rhodium silicide (RhSi) in Pnma, 0.2 at.% excess Si by PBEsol + dilute-defect thermodynamics (remark: the same calculation in r2SCAN missed its lab check on diffusion in compounds) => effective activation energy at 300 °C of diffusion by the Si vacancy, formation plus migration (along a) 5.47 eV
nickel monosilicide (NiSi) in Pnma, 0.2 at.% excess Si by r2SCAN + dilute-defect thermodynamics (remark: this method missed its lab check on diffusion in compounds) => effective activation energy at 300 °C of diffusion by the Si vacancy, formation plus migration (along c) 4.13 eV, effective activation energy at 300 °C of diffusion by the Ni interstitial, formation plus migration (along c) 4.60 eV, effective activation energy at 300 °C of diffusion by the Si interstitial, formation plus migration (along c) 2.83 eV
W5Si3 in I4/mcm, 0.2 at.% excess W by RPBE + dilute-defect thermodynamics (remark: the same calculation in r2SCAN missed its lab check on diffusion in compounds) => effective activation energy at 300 °C of diffusion by the Si vacancy, formation plus migration (along c) 1.40 eV, effective activation energy at 300 °C of diffusion by the W vacancy, formation plus migration (along c) 3.21 eV, effective activation energy at 300 °C of diffusion by the Si interstitial, formation plus migration (along c) 5.40 eV
zirconium disilicide (ZrSi2) in Cmcm, 0.2 at.% excess Zr by RPBE + dilute-defect thermodynamics (remark: the same calculation in r2SCAN missed its lab check on diffusion in compounds) => effective activation energy at 300 °C of diffusion by the Si vacancy, formation plus migration (along c) 0.34 eV, effective activation energy at 300 °C of diffusion by the Zr antisite-vacancy pair, formation plus migration (along c) 1.77 eV, effective activation energy at 300 °C of diffusion by the Si interstitial, formation plus migration (along c) 4.74 eV
hafnium disilicide (HfSi2) in Cmcm, 0.2 at.% excess Hf by RPBE + dilute-defect thermodynamics (remark: the same calculation in r2SCAN missed its lab check on diffusion in compounds) => effective activation energy at 300 °C of diffusion by the Si vacancy, formation plus migration (along c) 0.32 eV, effective activation energy at 300 °C of diffusion by the Hf antisite-vacancy pair, formation plus migration (along c) 2.48 eV, effective activation energy at 300 °C of diffusion by the Si interstitial, formation plus migration (along c) 4.57 eV
TiSi in Pnma, 0.2 at.% excess Si by PBEsol + dilute-defect thermodynamics (remark: the same calculation in r2SCAN missed its lab check on diffusion in compounds) => effective activation energy at 300 °C of diffusion by the Si vacancy, formation plus migration (along b) 4.74 eV, effective activation energy at 300 °C of diffusion by the Ti vacancy, formation plus migration (along b) 3.79 eV, effective activation energy at 300 °C of diffusion by the Ti antisite-vacancy pair, formation plus migration (along b) 11.29 eV, effective activation energy at 300 °C of diffusion by the divacancy, formation plus migration (along b) 5.23 eV, effective activation energy at 300 °C of diffusion by the Si interstitial, formation plus migration (along b) 4.10 eV
ditantalum silicide (Ta2Si) in I4/mcm, 0.2 at.% excess Ta by PBEsol + dilute-defect thermodynamics (remark: the same calculation in r2SCAN missed its lab check on diffusion in compounds; a lower path may exist) => effective activation energy at 300 °C of diffusion by the Si vacancy, formation plus migration (in the basal plane) 7.29 eV, effective activation energy at 300 °C of diffusion by the Si antisite-vacancy pair, formation plus migration (in the basal plane) 12.26 eV, effective activation energy at 300 °C of diffusion by the Ta antisite-vacancy pair, formation plus migration (in the basal plane) 6.27 eV, effective activation energy at 300 °C of diffusion by the Si interstitial, formation plus migration (in the basal plane) 9.26 eV
lanthanum disilicide (LaSi2) in I41/amd, 0.2 at.% excess La by r2SCAN + dilute-defect thermodynamics (remark: this method missed its lab check on diffusion in compounds) => effective activation energy at 300 °C of diffusion by the Si vacancy, formation plus migration (along c) 0.66 eV, effective activation energy at 300 °C of diffusion by the La antisite-vacancy pair, formation plus migration (along c) 4.17 eV
tantalum disilicide (TaSi2) in P6222, 0.2 at.% excess Si by RPBE + dilute-defect thermodynamics (remark: the same calculation in r2SCAN missed its lab check on diffusion in compounds) => effective activation energy at 300 °C of diffusion by the Si vacancy, formation plus migration (in the basal plane) 3.13 eV, effective activation energy at 300 °C of diffusion by the Ta antisite-vacancy pair, formation plus migration (in the basal plane) 9.35 eV, effective activation energy at 300 °C of diffusion by the Si interstitial, formation plus migration (in the basal plane) 3.61 eV
titanium disilicide (TiSi2) in Cmcm, 0.2 at.% excess Ti by r2SCAN + dilute-defect thermodynamics (remark: this method missed its lab check on diffusion in compounds) => effective activation energy at 300 °C of diffusion by the Si vacancy, formation plus migration (along a) 1.02 eV, effective activation energy at 300 °C of diffusion by the Si interstitial, formation plus migration (along a) 5.91 eV
iridium monosilicide (IrSi) in Pnma, 0.2 at.% excess Ir by r2SCAN + dilute-defect thermodynamics (remark: this method missed its lab check on diffusion in compounds; the perfect crystal would probably distort at 0 K; the crystal distorts easily, so it may depend on the cell; may not be converged with the cell's size) => effective activation energy at 300 °C of diffusion by the Si vacancy, formation plus migration (along b) 2.17 eV, effective activation energy at 300 °C of diffusion by the Ir antisite-vacancy pair, formation plus migration (along b) 1.21 eV, effective activation energy at 300 °C of diffusion by the Ir interstitial, formation plus migration (along b) 2.84 eV, effective activation energy at 300 °C of diffusion by the Si interstitial, formation plus migration (along b) 4.61 eV
hafnium monosilicide (HfSi) in Pnma, 0.2 at.% excess Hf by PBEsol + dilute-defect thermodynamics (remark: the same calculation in r2SCAN missed its lab check on diffusion in compounds) => effective activation energy at 300 °C of diffusion by the Si vacancy, formation plus migration (along a) 3.84 eV, effective activation energy at 300 °C of diffusion by the Hf antisite-vacancy pair, formation plus migration (along a) 3.53 eV, effective activation energy at 300 °C of diffusion by the Si interstitial, formation plus migration (along a) 7.66 eV